First-principles data

Crystal & Symmetry & Case & Functional & Remark & Result \\
\hline
a-InGaZnO$_4$ at a low density of 5.24 g/cm³ & - & metal with the most spin at an O vacancy (charge +1) & HSE06 on r2SCAN geometries & not checked against measurements; a learned potential made the glass; this method's Ga and In couplings were 30 to 70% too small in two measured radicals; the isotropic part lacks core polarization; such forms are almost never the stable ones; some sites aren't minima in HSE06 & isotropic ⁶⁹Ga hyperfine coupling (mean over 21 sites where that is Ga) 1937 MHz; isotropic ⁶⁹Ga hyperfine coupling (lowest of 21 sites where that is Ga) 850 MHz; isotropic ⁶⁹Ga hyperfine coupling (highest of 21 sites where that is Ga) 3506 MHz; scatter (1σ) of the isotropic ⁶⁹Ga hyperfine coupling (over 21 sites where that is Ga) 726 MHz \\
reaction Ru(tmm)* → Ru* + tmm* on Ru(10-11) & - & tmm: trimethylenemethane & optB88-vdW//rev-vdW-DF2 & the same calculation in rev-vdW-DF2 missed its lab check; an earlier saddle may be higher & intrinsic activation energy of the surface step, from the adsorbed reactant 0.25 eV \\
a single Cu adatom on chlorinated monoclinic HfO2(-111), with 2.3 terminal Cl and 6.9 bridging Cl per nm² & - & including any reaction with the surface & rev-vdW-DF2 & the same calculation in r2SCAN+rVV10 missed its lab check; it reacts with the surface, and a lower structure may well be missing & binding energy relative to the free atom (positive = bound) 1.69 eV \\
diamond cubic silicon & Fd$\bar{3}$m & K$_{\mathrm{i}}$ defect, q = +1, without phonon-carrier scattering & PBEsol (partly with r2SCAN force constants) + T-matrix and Boltzmann transport & the same calculation in r2SCAN missed its lab check on dopants that give free carriers & defect density threshold for 10% suppression of κ$_{ph}$ at T = 300 K 9.9e+18 cm^-3; defect density threshold for 50% suppression of κ$_{ph}$ at T = 300 K 1.6e+20 cm^-3 \\
methylated amorphous SiO2 (a model of SiOCH), with 2.8 Si-CH3 and 1.4 OH per nm² & - & reaction O-H* + Hf(NMe2)4 → O-Hf(NMe2)3* + HNMe2 (Hf(NMe2)4 = tetrakis(dimethylamido)hafnium) at a full inhibitor layer of (dimethylamino)trimethylsilane (bound by SiMe3(NMe2) + H* → SiC3H9* + C2H7N; 0.7 per nm²), 1.45 nm² cell & r2SCAN+rVV10 & not checked against measurements; one patch of a glass that a learned potential made; the slab may have a lower form & energy change of reaction from isolated reactants to adsorbed products -1.55 eV; E(separated products) − E(separated reactants) -0.90 eV \\
electron-attachment-induced cleavage of vapor-phase PtCl2(CO) into neutral PtCl(CO) and the atomic chlorine anion & - & - & ωB97M-V//ωB97X-D3(BJ) & not checked against measurements & 0 K thermochemical threshold energy -1.19 eV \\
reaction Ru(acac)2* + H* → Ru(acac)* + Hacac* on Al-terminated RuAl(100) & - & Hacac: acetylacetone (enol), acac: acetylacetonate & harmonic transition-state theory on rev-vdW-DF2 & this method missed its lab check on barriers; only an estimate, as no saddle converged & log10(k$_f$/s⁻¹) at 200 °C, per site at unit coverages -12.9; log10(k$_f$/s⁻¹) at 300 °C, per site at unit coverages -8.4; log10(k$_f$/s⁻¹) at 400 °C, per site at unit coverages -5.3; base-10 logarithm of the per-site reverse rate constant in s⁻¹ at 300 °C and unit coverages -3.0 \\
SrPtSi & P213 & r2SCAN structure & r2SCAN + spin-orbit coupling + Boltzmann transport with a constant mean free path & the same calculation in r2SCAN missed its lab check & weak-field ordinary Hall coefficient at 295 K 10.9 ×10⁻¹⁰ m³/C \\